When PrCd₂Sn intermetallic (P4/mmm, #123) is calculated with r2SCAN+rVV10, the rigidity modulus is 40 GPa and the Young's modulus E is 98 GPa. When DyCo2Ge2 (I4/mmm) is calculated with r2SCAN meta-GGA, the rigidity modulus is 74 GPa and the Young's modulus E is 186 GPa. We ran r2SCAN meta-GGA on zirconium titanium carbide (Zr₄TiC₅) (R3̄m, #166) and found that its rigidity modulus is 171 GPa and its Young's modulus E is 412 GPa. When barium iron oxide (Ba₃Fe₂O₆) (R3̄c, #167) is calculated with r2SCAN+U, the rigidity modulus is 31 GPa and the Young's modulus E is 81 GPa. We ran r2SCAN meta-GGA on SSiY₂ (Cmcm, #63) and found that its rigidity modulus is 60 GPa and its Young's modulus E is 149 GPa. When rhodium tungsten oxide (Rh₂WO₆) (P4₂/mnm, #136) is calculated with DFT (PBEsol), the rigidity modulus is 77 GPa and the Young's modulus E is 210 GPa. When Ti₂TcOs intermetallic (Fm3̄m, #225) is calculated with r2SCAN+rVV10, the rigidity modulus is 108 GPa and the Young's modulus E is 283 GPa. When FeLu₈O₃₂Y₇ (Cm, #8) is calculated with r2SCAN meta-GGA, the rigidity modulus is 65 GPa and the Young's modulus E is 171 GPa.